Calculated properties

Ni7 O48 Sn1 Ta16 (space group P-1, #2); r2SCAN+U; shear modulus G: 88 GPa; Young's modulus (Y): 228 GPa
Ho2TeSe2 (space group Immm); r2SCAN+rVV10; shear modulus G: 26 GPa; Young's modulus (Y): 66 GPa
Cr1 Ho1 O4 (space group I41/amd, #141); r2SCAN+U; shear modulus G: 53 GPa; Young's modulus (Y): 143 GPa
K1 Li2 S4 Sb1 (space group I-42m, #121); r2SCAN+rVV10; shear modulus G: 16 GPa; Young's modulus (Y): 41 GPa
LuScO2 (space group R-3m); r2SCAN; shear modulus G: 60 GPa; Young's modulus (Y): 157 GPa
Ag2 N1 Ta3 (space group P4132, #213); r2SCAN; shear modulus G: 101 GPa; Young's modulus (Y): 264 GPa
NiRh2 (space group Immm); r2SCAN; shear modulus G: 115 GPa; Young's modulus (Y): 296 GPa
K2 O22 U7 (space group Pbam, #55); r2SCAN; shear modulus G: 30 GPa; Young's modulus (Y): 80 GPa
As1 Ge2 Te4 (space group C2/m, #12); r2SCAN+rVV10; shear modulus G: 20 GPa; Young's modulus (Y): 53 GPa
Br1 Ca2 H3 (space group P-3m1, #164); r2SCAN; shear modulus G: 29 GPa; Young's modulus (Y): 72 GPa
Ag4TeSe5 (space group I4/m); r2SCAN+rVV10; shear modulus G: 24 GPa; Young's modulus (Y): 65 GPa
Heusler LuCu2In (space group Fm-3m, #225); PBEsol; shear modulus G: 46 GPa; Young's modulus (Y): 121 GPa
Al7 Sr8 (space group P213, #198); r2SCAN; shear modulus G: 20 GPa; Young's modulus (Y): 49 GPa
Sr5Bi3O (space group I4/mcm); r2SCAN+rVV10; shear modulus G: 26 GPa; Young's modulus (Y): 62 GPa
Br8 In6 Sn1 (space group R-3, #148); r2SCAN+rVV10; shear modulus G: 4 GPa; Young's modulus (Y): 10 GPa
Bi1 O1 S2 Sm1 (space group P4/nmm, #129); r2SCAN+rVV10; shear modulus G: 30 GPa; Young's modulus (Y): 80 GPa